According to r²SCAN, an In atom (neighbours O at 2.11, 2.19, 2.20, 2.22 and 2.40 Å; nearest metal In at 3.06 Å; 2.1 Å from the defect) with the most spin in its sphere at an O vacancy (charge +1; the missing O was bonded to 3 In and 1 Ga; nearest metals In at 2.1 Å, In at 2.1 Å, Ga at 2.4 Å, In at 2.6 Å and In at 3.6 Å) in indium gallium oxide (amorphous, 3 In per 1 Ga) (remark: not checked against measurements; a learned potential made the glass; it may ionize in a larger cell; this method's Ga and In couplings were 30 to 70% too small in two measured radicals; the isotropic part lacks core polarization; this form is never the stable one in HSE06) has a ¹¹⁵In isotropic hyperfine coupling constant of 2273 MHz, a smallest-magnitude eigenvalue of the In-115 hyperfine matrix of 2216 MHz, a ¹¹⁵In A-tensor principal value (middle by absolute value) of 2218 MHz and a strongest principal hyperfine coupling to the indium-115 nucleus of 2385 MHz.
At the optB88-vdW//rev-vdW-DF2 level, the carbon-depositing step CH3C* → CH3* + C* on silicon-terminated NbSi2(10-12) (remark: the same calculation in rev-vdW-DF2 missed its lab check; the surface itself rearranges) shows an energy barrier for the surface reaction from the adsorbed initial state of 2.14 eV.
According to r2SCAN+rVV10//rev-vdW-DF2, the reaction Rh(C2H4)2(Cp)* → Rh(C2H4)(Cp)* + C2H4* on Rh(111) precovered with 5.1 H per nm² (cell cross-section 1.57 nm^2) (remark: the same calculation in rev-vdW-DF2 missed its lab check on clean surfaces' barriers; a lower path, on which other bonds change too, may exist; any barrier to entering the layer is left out; only an estimate, as no saddle converged; the slab's lower magnetic state isn't used) has a transition-state energy referenced to the vapor-phase reactant of -0.42 eV.
At the rev-vdW-DF2//r2SCAN+rVV10 level, the reaction Ru(dmbd)(CO)3 → Ru(dmbd)(CO)3* (between the inhibitors; Ru(dmbd)(CO)3 = tricarbonyl(2,3-dimethylbutadiene)ruthenium) at a full inhibitor layer of aniline (bound by aniline → C6H6N* + ½ H2; 1.9 per nm²) on Ru (0001), bare (simulation cell cross-section 1.57 nm²) (remark: not checked against measurements; other bonds change too) shows a reaction energy before product desorption, relative to the separated reactants of -3.18 eV.
According to r2SCAN+rVV10+SOC, Co substitutional at the Se site of freestanding single-layer 2H-WSe2 (remark: such values missed their lab check) has a (0/+) donor level above the valence band of 0.01 eV, a donor ionization energy (0/+) of 1.40 eV, a defect level ε(+1/0) with respect to the vacuum level of -5.08 eV, an acceptor ionization energy (−/0) of 1.28 eV, a (−/0) acceptor level below the conduction band of 0.14 eV and a defect level ε(0/-1) with respect to the vacuum level of -3.81 eV.
At the HSE level, polar orthorhombic (Pca21) ZrO2 with Ga on 6.25% of the cation sites and Nb on 6.25% of the cation sites (stress-free, one quasi-random Zr28Ga2Nb2O64 cell) (remark: not checked against measurements) shows a one third of the trace of the optical dielectric tensor of 4.71.
At the r2SCAN+rVV10 level, a free-standing (101) film of 6 cation layers cut from rutile (P42/mnm) TiO2 (in-plane lattice relaxed, with areas as cut, bare) (remark: not checked against measurements) shows an average bond length d_avg in cation layer 1 from the surface (mean of both sides of the slab) of 1.877 Å, an average bond length d_avg in cation layer 2 from the surface (mean of both sides of the slab) of 1.942 Å and an average bond length d_avg in cation layer 3 from the surface (mean of both sides of the slab) of 1.949 Å.
At the HSE06 on r2SCAN geometries level, an H atom (neighbours In at 1.85 Å (which has 4 O), In at 2.12 Å (5 O); nearest O at 2.67 and 2.72 Å) at an O vacancy holding one H (charge +1; as H on metal; the missing O was bonded to 3 In and 1 Ga; nearest metals In at 1.9 Å, In at 2.2 Å, In at 2.6 Å, Ga at 2.7 Å and In at 3.8 Å) in amorphous In-Ga-Zn-O (In:Ga:Zn = 3:2:1) (remark: such values missed their lab check, which had only other elements; a learned potential made the glass) shows a ²H quadrupole coupling constant C_Q of 0.035 MHz and a ηQ of 0.58.